We ran HSE06 on the Mg_{Si}-Ti_{Si} complex in 4H-carborundum (4H polytype, charge -1, spin 1/2, on the quasi-cubic site of Si and the quasi-cubic site of Si, about C1 symmetry, nucleus: Si with 4 C at 1.85 to 1.88 Å, 1.85 Å from the atom with the most spin) (remark: the isotropic part lacks core polarization) and found that its isotropic ²⁹Si hyperfine coupling a is 30.3 MHz and its axial ²⁹Si hyperfine coupling b (A∥ = a + 2b) is 0.70 MHz.

We ran PBEsol on HSE06 geometries on Mg_{i} in diamond cubic elemental silicon (charge +1, spin 1/2, about Td symmetry, nucleus: Si with 4 Si at 2.34 to 2.44 Å and 1 Mg at 2.50 Å, 2.5 Å from the atom with the most spin, mean of 4 alike) (remark: probably depends on the cell's size; sensitive to the k-mesh; the isotropic part lacks core polarization) and found that its isotropic ²⁹Si hyperfine coupling a is -28.1 MHz and its axial ²⁹Si hyperfine coupling b (A∥ = a + 2b) is 0.08 MHz.